First-principles data

compound	symmetry	functional	result
orthorhombic Ni1 Pd2 Te2	Ibam	PBEsol	ρ_calc 9.74 g/cm^3; decomposition energy ΔEd (compound minus competing phases) -13 meV per atom; electronic density of states at the Fermi level N(EF) 0.52 per eV per atom
orthorhombic Ca1 In4 Ni1	Cmcm	r2SCAN	ρ_calc 6.90 g/cm^3; decomposition energy ΔEd (compound minus competing phases) 14 meV per atom; crystal binding energy relative to isolated atoms 3.10 eV/atom; electronic density of states at the Fermi level N(EF) 0.34 per eV per atom
orthorhombic Hg2 S1 Te2 Zn1	Cmc2₁	r²SCAN+rVV10	ρ_calc 7.23 g/cm^3; decomposition energy ΔEd (compound minus competing phases) 95 meV per atom; crystal binding energy relative to isolated atoms 2.21 eV/atom
orthorhombic O3 Sr1 Zn2	Cmc2₁	r2SCAN	ρ_calc 5.21 g/cm^3; decomposition energy ΔEd (compound minus competing phases) 23 meV per atom; crystal binding energy relative to isolated atoms 4.28 eV/atom